| crystal | symmetry | theory | result |
|---|---|---|---|
| HfMoO5 | P4/n | r2SCAN+rVV10 | ΔH_f -2.77 eV per atom |
| LiCuMnGeO4 | I-4 | r2SCAN+U | ΔH_f -1.77 eV per atom |
| Fr2KSb | P4/nmm | AFQMC on the volume (with the RPA's size correction) | auxiliary-field QMC bulk modulus B 14 GPa; V_0 (AFQMC) 44.76 A^3/atom; relative change in cell volume on going from DFT to auxiliary-field QMC -0.9 % |
| Na2RuF6 | P42/mnm | HSE06 hybrid DFT | computed lowest direct bandgap 2.67 eV |
| Ba2SnF8 | C2/m | r2SCAN meta-GGA | ΔH_f -3.56 eV per atom |
| RuWO5 | Cc | r2SCAN+rVV10 | computed band gap 0.00 eV |
| Sr2AlS3 | P21 | r2SCAN meta-GGA | ΔH_f -1.92 eV per atom |
| MgSiF6 | Pn-3 | HSE06 hybrid DFT | computed lowest direct bandgap 10.29 eV |